Formula & Case & Functional & Remark & Result \\
\hline
(2×1)-reconstructed Si0.5Ge0.5(100) surface with one H bonded to each dimer atom and 2.4 HF per nm² added afterward & recoil ejection of SiF3 from the surface, SiF3 launched as a whole along the outward normal, its Si having 1 bond to surface Ge and lying 1.01 Å below the outermost atom, 1.22 nm² surface cell, T = 0 K & r²SCAN & Bader's method divides the host's own bonds unreliably & q_Bader of the kicked Si (before the kick) 2.46 e; pre-recoil average Bader net charge of the germanium atoms bonded to it -0.18 e \\
slab of Si(100)-(2×1) with each dimer atom capped by one H and 0.8 caps per nm² subsequently exchanged for F & recoil ejection of SiF from the surface, T = 0 K, supercell area 1.18 nm², outward normal recoil of the whole SiF species, with its Si atom 1.51 Å deeper than the topmost atom and 3 Si–Si bonds to the surface & r²SCAN & Bader's method divides the host's own bonds unreliably & q_Bader of the kicked Si (before the kick) 0.77 e; pre-recoil average Bader net charge of the silicon atoms bonded to it 0.19 e \\